Computed values

HfZr2STe5 [Cm, #8], free-standing 2D crystal, 1-layer
functional: rev-vdW-DF2
density of states within about 0.2 eV of the Fermi energy: 0.265 states/eV per atom

Y4RuNi3(110) surface [P4/mmm, #123], 11.8 Å thick
functional: PET-OMat-S (machine-learned potential)
specific surface energy: 1.13 J m⁻²

D019 MoIr3
functional: N12
density of states within about 0.4 eV of the Fermi energy: 0.668 states/eV per atom

NiRh2S4 [I41/amd, #141], Br_S defect, on 1 of 16 sublattice sites
functional: r2SCAN
density of states within about 0.4 eV of the Fermi energy: 0.581 states/eV per atom

Fe4ZnGa [C2/m, #12]
functional: r2SCAN
density of states within about 0.2 eV of the Fermi energy: 0.335 states/eV per atom
spin polarisation in the vicinity of the Fermi level: -10.62 %
largest atomic spin magnetic moment: 2.591 μ_B

RuIrCo3(010) surface [Imm2, #44], 5.3 Å thick
functional: BEEF-vdW
density of states within about 0.2 eV of the Fermi energy: 1.913 states/eV per atom
spin polarisation in the vicinity of the Fermi level: -36.24 %
largest atomic spin magnetic moment: 1.748 μ_B

Sr2Pd5AuGa2 [P4mm, #99]
functional: MACE-MPA-0 (machine-learned potential)
Debye temperature (elastic): 216.8 K

Bi2Sb2S3Te3 [Pm, #6], free-standing 2D crystal, 1-layer
functional: HSE06+D3(BJ)
calculated direct gap E_g,dir: 1.452 eV
reciprocal of the direction-averaged inverse hole effective mass: 0.416 mₑ

Fe3PtNi4 [Cmmm]
functional: r2SCAN+rVV10
calculated bandgap energy: 0.00 eV

monoclinic AlNbO4 [C2/m], (110) surface, 10.7 Å film
functional: HSE06
electron affinity: 3.09 eV

SrYIr4 [F-43m], La substituting for Sr, 1 in 4
functional: LDA
density of states within about 0.4 eV of the Fermi energy: 0.755 states/eV per atom

TaNb2CrN2 [P4/nmm, #129]
functional: r2SCAN
a: 3.072 Å
c lattice constant: 15.47 Å

Y5Sb3 [P63/mcm], La substituting for Y (15-fold site), 1 in 20
functional: SOGGA11
energy of substitution: 0.11 eV

AgGeAsO5 [C2/c], neutral As vacancy, 32-atom cell
functional: r2SCAN+rVV10
net μ_spin per cell: 3 μ_B
largest atomic spin magnetic moment: 0.528 μ_B

LuAgSn [P-62m, #189], Au_Ag defect, doped with 16.7% gold
functional: HSE12
density of states within about 0.4 eV of the Fermi energy: 0.108 states/eV per atom

InGaS3 [Cc, #9]
functional: PET-OMat-S+D3(BJ) (machine-learned potential)
remark: doubtful: the cell and its end members may not have kept one structure
mixing enthalpy with respect to Cc Ga2S3 and Cc In2S3: 16 meV per atom

TiW2 [I4/mmm], neutral O interstitial, 27-atom cell
functional: r2SCAN
greatest distance moved by any host atom: 0.406 Å

1T-titanium ditelluride [P-3m1, #164], Nb_Ti defect, on 1 of 9 sublattice sites
functional: rev-vdW-DF2
energy of substitution: 0.97 eV

IrSn [P-3m1, #164]
functional: optB88-vdW
density of states within about 0.4 eV of the Fermi energy: 0.446 states/eV per atom

K3H2F [Immm]
functional: PBEsol
remark: without LO-TO splitting
highest phonon wavenumber at q = 0 (without LO–TO splitting): 689 cm^-1

BaSrCa2Sb2O [I4mm, #107]
functional: PBEsol
E_f: -1.70 eV atom⁻¹

VPt3Se5Te3 [P3m1, #156], Bi_Pt defect (site 3 of 3), on 1 of 9 sublattice sites
functional: rVV10
density of states within about 0.4 eV of the Fermi energy: 0.479 states/eV per atom
spin polarisation in the vicinity of the Fermi level: 39.98 %
net μ_spin per cell: 4.424 μ_B
largest atomic spin magnetic moment: 1.697 μ_B

Sr2InSn [Fm-3m, #225]
functional: r2SCAN
a: 8.100 Å

UNi2Si2 [Fmmm], Ge substituting for Si, 1 in 12
functional: LDA
density of states within about 0.4 eV of the Fermi energy: 1.578 states/eV per atom
spin polarisation in the vicinity of the Fermi level: 0.65 %
net μ_spin per cell: 0.192 μ_B
largest atomic spin magnetic moment: 1.514 μ_B

Ti3MoWRh [I4/mmm, #139]
functional: PBEsol
cell volume per atom: 15.0 Å³/atom

IrIn2O6(100) surface [Pnnm, #58], 10.0 Å thick
functional: HISS+SOC
remark: doubtful: it includes the strain energy of another functional's geometry
specific surface energy: 0.80 J m⁻²

SrZn3Ga9 [P-1, #2], Sr_i^{0} defect, supercell size: 26 atoms
functional: WC
remark: doubtful: a label or description may not fit the structure that was computed
density of states within about 0.4 eV of the Fermi energy: 0.329 states/eV per atom

tetragonal strontium titanate [I4/mcm, #140], F_O defect (6-fold site), on 1 of 24 sublattice sites
functional: vdW-DF-cx
remark: doubtful: it includes the strain energy of another functional's geometry
energy of substitution: -0.42 eV

gadolinium indate [P63cm, #185]
functional: PBEsol+SOC
remark: doubtful
largest atomic spin magnetic moment: 6.738 μ_B
maximum absolute site-resolved orbital moment m_orb: 0.019 μ_B

La3CuO6 [P2/m], (110) surface, 12.6 Å film
functional: r2SCAN+D3(BJ)-ATM
specific surface energy: 0.94 J m⁻²

CuInW2O8 [P2, #3], W_i^{0} defect, supercell size: 24 atoms
functional: r2SCAN
net μ_spin per cell: 2 μ_B

orthorhombic LuFeO3(100) surface [Pnma, #62], 11.0 Å thick
functional: HSE06
electron affinity: 3.67 eV